First-principles data

a free-standing (111) film of 5 cation layers cut from cubic (Fm-3m) HfO2, with 4 H2O taken up on each face per 44 Å² cell by r2SCAN+rVV10 (remark: not checked against measurements; the film left that phase as it relaxed, and what it became depends on the search; some molecules are loosely bound and turn easily; sensitive to the arrangement of H) => average bond length in cation layer 1 from the surface with the higher vacuum level 2.116 Å, average bond length in cation layer 2 from the surface with the higher vacuum level 2.105 Å, average bond length in cation layer 3 from the surface with the higher vacuum level 2.106 Å, average bond length in cation layer 4 from the surface with the higher vacuum level 2.103 Å, average bond length in cation layer 5 from the surface with the higher vacuum level 2.117 Å
Pca2_1 ZrO2 (110) slab in vacuum (5 cation layers), bulk polarization along c, pristine surfaces by r2SCAN+rVV10 (remark: not checked against measurements) => average bond length in cation layer 1 from the surface with the higher vacuum level 2.041 Å, average bond length in cation layer 2 from the surface with the higher vacuum level 2.149 Å, average bond length in cation layer 3 from the surface with the higher vacuum level 2.144 Å, average bond length in cation layer 4 from the surface with the higher vacuum level 2.144 Å, average bond length in cation layer 5 from the surface with the higher vacuum level 2.075 Å